Calculated properties

The 189Os Mössbauer spectrum of Ra2CaOsO6 (space group Fm-3m) was studied in DFT-r2SCAN, where its isomer shift against a source of ¹⁸⁹Ir (Os) equals -0.96 mm/s.
Gd2Rh2Pb (space group Cmmm) was studied in DFT-r2SCAN, where its formation energy equals -0.73 eV per atom.
IrPdAs (space group P4/nmm) was studied in DFT-r2SCAN, where its elastic constant (C11) equals 242 GPa, its elastic constant (C12) equals 151 GPa, its elastic constant (C13) equals 128 GPa, its elastic constant (C33) equals 304 GPa, its elastic constant (C44) equals 6.0 GPa and its elastic constant (C66) equals 97.6 GPa.
Eu2BiInO7 (space group Imma) was studied in DFT-r2SCAN, where its calculated least direct gap equals 0.27 eV and its calculated band gap with spin-orbit coupling equals 0.27 eV.
Within DFT-r2SCAN, Nd2CuO4 (space group Cmce) is found to have a distance to the next valence band of its spin of 0.31 eV.
Within DFT-r2SCAN, CsAcZnO3 (space group P21/m) is found to have an electron mass (at 10° from the normal to the bc plane) of 0.36 m_e, an electron mass (along b) of 0.44 m_e and an electron mass (at 10° from c) of 0.53 m_e.
Within DFT-r2SCAN, barite-type CaSO4 (space group Pnma) is found to have a formation energy of -2.35 eV per atom. As measured, CaSO4 (insoluble anhydrite, Cmcm) has a formation enthalpy of -1434.1 kJ/mol (298.15 K).
RbLiIrCl6 (space group P312) was studied in r2SCAN+rVV10 shifted to the HSE06 gap, where its calculated onset above band gap equals 0.01 eV, its onset of direct absorption at 10 per μm equals 1.39 eV, its direct absorption at 589 nm equals 0.00 per μm and its efficiency of an ideal solar cell 0.5 μm thick by direct absorption equals 20.7 %.
Within DFT-r2SCAN, Fe2CoSi (space group Pmmm) is found to have a states at the Fermi level of 0.54 per eV per atom.
Within DFT-r2SCAN, Mg2Ir3Al9 (space group Cmcm) is found to have an absorption of a small sphere in water (400 to 700 nm) of 16 μm²/μm³ and an absorption of a small sphere in water (700 to 1350 nm) of 5.7 μm²/μm³.
Mn16SiC4 (space group C2/m) was studied in DFT-r2SCAN, where its bulk modulus equals 109 GPa.
Within DFT-r2SCAN, Mg3Pd2Zn3 (space group Cmcm) is found to have a permittivity at 633 nm (ε1) of -16 and a permittivity at 633 nm (ε2) of 9.5.
MgPt2 (space group Pnma) was studied in DFT-r2SCAN, where its mean interband ε2 from 800 to 2500 nm equals 55.
Within DFT-r2SCAN, Hf3Ir2PdAl3 (space group P-62m) is found to have a mean interband ε2 from 800 to 2500 nm of 23.
Within r2SCAN+rVV10, C7H6K3N3O4PbS3 (space group P21/m) is found to have a density of 2.43 g/cm³.
Tl4PuO5 (space group I4/m) was studied in r2SCAN+U, where its calculated least direct gap equals 1.01 eV and its calculated band gap with spin-orbit coupling equals 0.91 eV.
AgCrSnSe3 (space group Cmcm) was studied in DFT-r2SCAN, where its mean Bader basin volume (Ag) equals 23.1 Å³, its mean Bader basin volume (Cr) equals 11.1 Å³, its mean Bader basin volume (Sn) equals 22.6 Å³ and its mean Bader basin volume (Se) equals 28.4 Å³.
Cu2SnCl6 (space group R3) was studied in r2SCAN+rVV10 shifted to the HSE06 gap, where its refractive index at long wavelengths equals 2.08, its electronic permittivity equals 4.33, its refractive index at 589 nm equals 2.32, its birefringence at long wavelengths equals 0.185, its birefringence at 589 nm equals 0.380 and its onset of direct absorption at 1 per μm equals 2.28 eV.
Sr3Rh2Zn9 (space group Immm) was studied in DFT-r2SCAN, where its states at the Fermi level equals 0.45 per eV per atom.
InBrF (space group C2/m) was studied in r2SCAN+rVV10 shifted to the HSE06 gap, where its refractive index at 589 nm (at 26° from c) equals 1.81, its refractive index at 589 nm (along b) equals 2.03 and its refractive index at 589 nm (at 58° from a) equals 2.23.
Within DFT-r2SCAN, NiCoSb2S2 (space group P21) is found to have a resistivity times mean free path along worst axis of 80.1 ×10⁻¹⁶ Ω m² and a spin polarisation of current of 100 %.
Within DFT-HSE06, Fr2AmF6 (space group P-3m1) is found to have a calculated least direct gap of 3.47 eV.
Hf3RhAu2Al3 (space group P-62m) was studied in DFT-r2SCAN, where its calculated band gap equals 0.00 eV.
Within DFT-r2SCAN, SrNiCuIn (space group R3m) is found to have a states at the Fermi level per eV per atom of its element (Sr 4d) of 0.32, a states at the Fermi level per eV per atom of its element (Ni 3d) of 0.58, a states at the Fermi level per eV per atom of its element (Cu 3d) of 0.10, a states at the Fermi level per eV per atom of its element (In 5s) of 0.039 and a states at the Fermi level per eV per atom of its element (In 5p) of 0.64.
RbKSnS3 (space group P-1) was studied in r2SCAN+rVV10, where its electrons per atom (filled shells, Rb 4p) equals 6.0, its band centre from the valence band top (filled shells, Rb 4p) equals -9.72 eV, its electrons per atom (filled shells, K 3p) equals 6.0, its band centre from the valence band top (filled shells, K 3p) equals -12.55 eV, its electrons per atom (filled shells, Sn 5s) equals 1.1 and its band centre from the valence band top (filled shells, Sn 5s) equals -7.73 eV.
Cs2WI2Cl4 (space group I4/mmm) was studied in DFT-HSE06, where its calculated band gap equals 1.39 eV.
Within r2SCAN+rVV10 shifted to the HSE06 gap, C12H14N4O5 (space group P-1) is found to have a refractive index at 589 nm (along a) of 1.53, a refractive index at 589 nm (at 47° from b) of 1.88 and a refractive index at 589 nm (at 37° from c) of 2.10.
V6W5Mn (space group Immm) was studied in DFT-r2SCAN, where its mean Bader charge (V) equals 0.72 e, its mean Bader charge (W) equals -0.81 e and its mean Bader charge (Mn) equals -0.32 e.
FeRuIr (space group Imm2) was studied in DFT-r2SCAN, where its nearest neighbours (Fe–Ru) equals 2.63 Å and its nearest neighbours (Ru–Ir) equals 2.63 Å.
Within r2SCAN shifted to the HSE06 gap, Al4GeS4 (space group Pa-3) is found to have an onset of direct absorption at 10 per μm of 3.83 eV, a direct absorption at 589 nm of 0.00 per μm and an efficiency of an ideal solar cell 0.5 μm thick by direct absorption of 0.6 %.
Pd3Au2Zn2 (space group R-3m) was studied in DFT-r2SCAN, where its reflectance (450 nm) equals 53 %, its reflectance (550 nm) equals 58 %, its reflectance (633 nm) equals 60 % and its reflectance (650 nm) equals 60 %.
Sr5Rh2Bi (space group I4/mcm) was studied in DFT-r2SCAN, where its resistivity times mean free path along worst axis equals 54.2 ×10⁻¹⁶ Ω m².